Calculated properties

| formula | space group | case | method | remark | result |
|---|---|---|---|---|---|
| amorphous In-Ga-Zn oxide (In:Ga:Zn = 1:3:6) | - | 7 In atoms, defect-free, quenched sample 6 | HSE06 on r2SCAN geometries | such values missed their lab check, which had only other elements; a learned potential made the glass | mean size of the quadrupole coupling C_Q of ¹¹⁵In (over all) 189 MHz; mean size of the quadrupole coupling C_Q of ¹¹⁵In (over the 4 bonded to 5 O) 205 MHz; mean size of the quadrupole coupling C_Q of ¹¹⁵In (over the 3 bonded to 6 O) 167 MHz |
| quartz-type GeO2 | - | O-site vacancy paired with an Al-for-Ge substitution, charge 0, spin 1/2, about C1 symmetry, nucleus: O with 2 Ge at 1.74 to 1.75 Å, 3.32 Å from the atom with the most spin | DD-PBE0 on HSE06 geometries | - | isotropic ¹⁷O hyperfine coupling a -7.25 MHz; axial ¹⁷O hyperfine coupling b (A∥ = a + 2b) -0.93 MHz; quadrupole coupling eQVzz/h of ¹⁷O -7.52 MHz; net spin on the atom (in its Voronoi cell) 0.013 electrons |
| interstitial Zn near the interface of amorphous SiO2 on amorphous InGaZnO4 (model 2) | - | 6.6 Å into the amorphous InGaZnO4 from interface 2, bonded to 4 O at charge +2, Fermi level at the VBM of amorphous InGaZnO4, against hcp Zn | HSE06 | one site in one model; includes a wider rearrangement of the stack; the defect moves or rebonds away from this site; not converged with the cell's size; a hybrid's energy for a metal is a doubtful reference; not checked against measurements | formation energy (charge +2) -5.42 eV |
| atomic P adsorbed on Al-terminated NiAl(100) | - | - | RPBE//rev-vdW-DF2 | the same calculation in rev-vdW-DF2 missed its lab check | formation energy (against PH3(g) and H2(g)) -1.74 eV |
| 4H-SiC | P63mc | B on C's site next to a vacancy of C, on the quasi-cubic site of C and the quasi-cubic site of C, net spin 0 μB at charge +1 and 1 μB at charge 0 | r2SCAN | this method missed its lab check | transition level above valence band (+1/0) 1.51 eV; transition level below conduction band (+1/0) 1.10 eV |
| surface of amorphous HfO2, initially bare, where 0.8 O per nm² are each replaced by 2 Br | - | recoil ejection of Br from the surface, 6.696 eV primary knock-on atom Br, 0.40 Å deeper than the outermost atom, 2 Br–Hf bonds to the slab, directed along the normal toward vacuum, 1.19 nm² cell, 0 K, one simulation | r2SCAN molecular dynamics | the fragment may still share charge with the slab where its flight was stopped; a learned potential made the glass | greatest force pulling the Br back 1.93 eV/Å; rise of the Br at the greatest force 0.83 Å; angle of its flight from the normal (as the Br comes clear) 20 degrees; kinetic energy of its lateral motion (as the Br comes clear) 0.23 eV; kinetic energy of the slab (as the Br comes clear) 0.14 eV; largest displacement in the slab (as the Br comes clear) 0.33 Å |
| substitutional Pt on the W site in amorphous WSi2 | - | site-averaged | RPBE on r2SCAN geometries | not checked against measurements; a learned potential made the glass; sites were chosen for an easy hop of the host's atom | binding energy to a neighbouring W vacancy (positive if they attract) 0.42 eV; barrier to hop into a neighbouring W vacancy 1.30 eV; activation energy of the vacancy hop relative to W's own (barrier difference less binding) -1.36 eV |
| diamond-cubic Ge | Fd-3m | interstitial H, at the measured lattice, charge 0, spin 1/2, about D3d symmetry, nucleus: Ge with 4 Ge at 2.45 Å, 9.24 Å from the atom with the most spin, mean of 6 alike | HSE06 | this charge is never the stable one; probably depends on the cell's size; the isotropic part lacks core polarization | principal ⁷³Ge hyperfine value (smallest in size) -3.16 MHz; principal ⁷³Ge hyperfine value (middle in size) -3.19 MHz; principal ⁷³Ge hyperfine value (largest in size) -3.24 MHz |
| thermal ALD of NiSi on Ni/Si-terminated NiSi(010) (axes b < a < c) from NiCl2, then SiH4, then H2 | - | doses: 10 Pa for 2 s then 100 Pa for 10 s then 100 Pa for 10 s, with 5 s purges | a mean-field microkinetic model on r2SCAN+rVV10//rev-vdW-DF2 (worse than guessing on published processes) | this model missed its lab check; growth may be false or begin too cold, as the functionals may put it too far downhill; growth from the precursor alone may be false; some by-products' volatility is assumed; saturation is unsure, as dense layers rebuild the surface; unlimited, CVD-like growth from an endless supply of gas, off the film's composition; the amount may depend on the film's assumed reach | net Ni growth per cycle (400 °C) 43 atoms/nm²; net Si growth per cycle (400 °C) 86 atoms/nm² |
| SiGe (F-43m) at a substitutional Zn doping level of 7.3×10²⁰ cm⁻³ (Ge-site dopant fraction x = 3.12%) | - | ordered alloy, neutral dopants in a periodic supercell, undoped r2SCAN lattice parameters, without SOC | LAK on r2SCAN geometries | the same calculation in HSE06 missed its lab check | theoretical change in the band gap on doping (between the host-like band edges) -0.180 eV |
| amorphous In-Ga-O with In:Ga = 2:1 | - | O atom (neighbours Ga at 1.83 Å (which has 4 O), Ga at 1.95 Å (5 O), In at 2.08 Å (6 O); 2.68 Å from the defect) at an O vacancy holding two H (charge 0; as two H on metals; the missing O was bonded to 1 In and 2 Ga; nearest metals Ga at 1.9 Å, Ga at 2.0 Å, In at 2.5 Å, In at 3.1 Å and In at 3.3 Å) | LAK on r2SCAN geometries | such values missed their lab check; a learned potential made the glass | quadrupole coupling C_Q of ¹⁷O 5.25 MHz; field-gradient asymmetry η 0.16 |
| gas-phase abstraction SiH(N(CH3)2)3 + O → SiH(N(CH2)(CH3))(N(CH3)2)2 + OH | - | - | ωB97M-V//ωB97X-D3(BJ) | - | Eckart tunneling factor at the highest transition state (100 °C) 1; Eckart tunneling factor at the highest transition state (200 °C) 1; Eckart tunneling factor at the highest transition state (300 °C) 1; Eckart tunneling factor at the highest transition state (400 °C) 1 |
| bare Ni(111) surface | - | ordered monolayer of the alcohol C10H5F17O (R-OH → RO* + ½ H2, R = 1H,1H,2H,2H-perfluorodecyl) | BEEF-vdW on rev-vdW-DF2 geometries | this kind of calculation missed its lab check | packing density with the lowest energy per molecule (out of 2.4, 2.75 and 3.21) 2.75 molecules/nm² |
| Ga_ad on free-standing ML 2H-MoTe2 | - | - | HSE06 | the spin is unsure; may be a broken-symmetry spin state; such sites, shapes and spins missed their lab check | net spin moment (charge -1) 0.0 μB |
| gas-phase abstraction Si(CH3)3(N(CH3)2) + O → Si(CH3)3(N(CH2)(CH3)) + OH | - | - | transition-state theory with Eckart tunneling on PW6B95-D3(BJ)//ωB97X-D3(BJ) | overstated, as the saddle lies below the reactants | log10 of the rate constant in cm³ molecule⁻¹ s⁻¹ (100 °C, high-pressure limit) -9.6; log10 of the rate constant in cm³ molecule⁻¹ s⁻¹ (200 °C, high-pressure limit) -10.0; log10 of the rate constant in cm³ molecule⁻¹ s⁻¹ (300 °C, high-pressure limit) -10.3; log10 of the rate constant in cm³ molecule⁻¹ s⁻¹ (400 °C, high-pressure limit) -10.5 |
| amorphous In-Zn-O with In:Zn = 1:2 | - | O atom (bonded to 4 Zn; 3.85 Å from the defect) at interstitial H (charge -1; as a hydroxyl; nearest metals Zn at 2.2 Å, Zn at 2.4 Å, Zn at 2.5 Å, Zn at 2.5 Å and Zn at 2.6 Å) | r2SCAN | such values missed their lab check; a learned potential made the glass; it may ionize in a larger cell; metals trap two of the electrons, and in HSE06 such forms are almost never as stable as charge +1; includes a lasting rearrangement of the glass | quadrupole coupling C_Q of ¹⁷O 1.76 MHz; field-gradient asymmetry η 0.26 |
| pristine RuO2(110) | - | ordered monolayer of the phosphonic acid C6H7O3P (R-PO(OH)2 → RPO3H* + H*, R = phenyl, H* on a surface anion) | r2SCAN+rVV10 on rev-vdW-DF2 geometries | not checked against measurements; r2SCAN+rVV10's magnetism here may be an artefact; a small difference, which magnifies errors; at one density or more, not every molecule is bonded to the surface; at one density or more, protons moved, so the layer isn't quite the equation's product; at one density or more, without spin, though the layer may be magnetic | reaction energy per added molecule (on going from 3.40 to 5.10 per nm², negative if favourable) -1.1 eV |
| CaO | Fm-3m | cleavage on the (110) plane, cut between atomic planes 1.69 Å apart, with Ca and O outermost on both sides | HSE06 on r2SCAN geometries | not checked against measurements | relaxed work of separation (both faces together, in the 1×1 cell) 3.25 J/m² |
| scandium and vanadium co-doped o-HfO2 (Pbcn), dopant contents 9.38% Sc and 9.38% V of cation sites | - | fully relaxed, single Hf26Sc3V3O64 SQS | PBEsol | not checked against measurements | energy relative to the polar Pca21 phase 23.3 meV per formula unit |
| Pca2₁ ZrO2 with Y on 6.25% and W on 3.12% of the cation sites | - | fully relaxed, one Zr29Y2WO64 SQS, uniform shift-across (SA) switching path through Pbcm, O passing through the cation planes | HSE06 on r2SCAN+rVV10 geometries | not checked against measurements | switching barrier 162.5 meV per formula unit |
| amorphous InGaZnO_x (In/Ga/Zn molar ratio 5/1/6) | - | O atom (bonded to 3 In; 2.82 Å from the defect) at an O vacancy holding one H (charge -1; as H on metal; the missing O was bonded to 2 In and 2 Zn; nearest metals Zn at 1.8 Å, In at 1.9 Å, In at 1.9 Å, Zn at 2.5 Å and Zn at 3.1 Å) | HSE06 on r2SCAN geometries | such values missed their lab check; a learned potential made the glass; the structure isn't a minimum in HSE06; metals trap two of the electrons, and in HSE06 such forms are almost never as stable as charge +1; the sign means little, as η is near 1 | quadrupole coupling C_Q of ¹⁷O 3.47 MHz |
| CN* on Al/Co-terminated CoAl(110) precovered with 14.3 Al*/nm² | - | slab area 0.91 × 10⁻¹⁴ cm² per cell | rev-vdW-DF2 | this method missed its lab check on clean surfaces | formation energy (against CH4(g), NH3(g) and H2(g)) 1.98 eV; change in adsorption energy from the clean surface (positive if weaker) 0.35 eV |
| amorphous In-Ga-O with In:Ga = 1:1 | - | Ga atom (bonded to 6 O; to 5 O without the defect; 4.00 Å from the defect) at an O vacancy holding two H (charge 0; as two H on metals; the missing O was bonded to 3 Ga; nearest metals Ga at 1.6 Å, Ga at 2.1 Å, Ga at 2.4 Å, In at 3.3 Å and Ga at 3.4 Å) | HSE06 on r2SCAN geometries | such values missed their lab check; a learned potential made the glass; includes a lasting rearrangement of the glass | quadrupole coupling C_Q of ⁷¹Ga -26.2 MHz |
| RuSi | No. 221 | one-dimensional strain normal to (111), laterally clamped | RPBE | - | true tensile stress (at 1.2% tensile strain) 3.79 GPa; true tensile stress (at 3% tensile strain) 8.75 GPa; true tensile stress (at 6% tensile strain) 15.3 GPa |
| wz-GaN:Ca,Sn with 25% Ca and 25% Sn as percentages of all cation sites | - | fully relaxed, one Ga24Ca12Sn12N48 SQS, uniform switching through the layered hexagonal (P6_3/mmc) structure | r2SCAN | not checked against measurements | switching barrier 242.3 meV per formula unit; energy of the reversed state relative to the start, with the dopants left in place 1.9 meV per formula unit; spontaneous polarization (half the charge switched along c) 108.8 μC/cm² |
| wurtzite AlN | - | Sc-for-Al substitution paired with a Mg-for-Al substitution, charge 0, spin 1/2, about Cs symmetry, nucleus: N with 4 Al at 1.89 Å, 2.9 Å from the atom with the most spin, mean of 2 alike | PBEsol on HSE06 geometries | - | isotropic ¹⁴N hyperfine coupling a 1.54 MHz; axial ¹⁴N hyperfine coupling b (A∥ = a + 2b) 2.92 MHz; quadrupole coupling eQVzz/h of ¹⁴N 0.33 MHz; net spin on the atom (in its Voronoi cell) 0.056 electrons |
| clean Al(111) surface | - | O atom (bonded to 3 Al of the surface; one of 2 alike) of the adsorbed product of the step O2 → O* + O* (O2 dissociates at its O-O bond), surface coverage 0.91 nm⁻² | PBEsol ΔSCF on r2SCAN+rVV10 geometries | its lab check passed, but had no case like this; the product may have lower forms | core-level O 1s binding energy (from the Fermi level, calibrated to one measured line) 531.12 eV |
| SiO2(101) (α-cristobalite, 4.9 single silanols/nm²) | - | band of the Si-O stretch of O bonded to Si and Zr (one mode per cell) at the reacting site before the step Zr-O-H* + HfCl4 → Zr-O-HfCl3* + HCl (earlier: ZrCl4 binds at O-H and loses Cl as HCl, then H2O replaces the grafted group's Cl with OH, releasing HCl (three times)), computational cell 1.6 nm² in area | PBEsol | such values missed their lab check in r2SCAN+rVV10 | harmonic wavenumber 1010 cm-1 |
| anatase TiO2 | No. 141 | Co-for-Ti substitution, charge 0, spin 1/2, about C2v symmetry, nucleus: Ti with 6 O at 1.94 to 1.96 Å, 3.74 Å from the atom with the most spin, mean of 2 alike | PBEsol on HSE06 geometries | a lower, rearranged state exists | net spin on the atom (in its Voronoi cell) 0.004 electrons |
| amorphous InGaZnO_x (In/Ga/Zn molar ratio 3/1/2) | - | In atom (bonded to 6 O; 3.26 Å from the defect) at an O vacancy holding one H (charge -1; as H on metal; the missing O was bonded to 1 In, 1 Ga and 2 Zn; nearest metals Ga at 2.0 Å, Zn at 2.1 Å, Zn at 2.1 Å, In at 2.5 Å and Ga at 3.3 Å) | r2SCAN | such values missed their lab check, which had only other elements; a learned potential made the glass; it may ionize in a larger cell; metals trap two of the electrons, and in HSE06 such forms are almost never as stable as charge +1 | quadrupole coupling C_Q of ¹¹⁵In -183 MHz; field-gradient asymmetry η 0.85 |
| 2H-WSe2 | - | Al interstitial | HSE06 | a lower state may be missing; a charge may not be stable; this method missed its lab check | transition level above valence band (+3/+2) 0.00 eV |
| S on O's site near the interface of amorphous Al2O3 on monolayer MoS2 | - | 6.6 Å into the amorphous Al2O3 from interface 1, at a site bonded to 3 Al | TASK | one site in one model; includes a wider rearrangement of the stack; the same calculation in HSE06 missed its lab check | transition level above valence band of monolayer MoS2 (+2/0) 0.35 eV |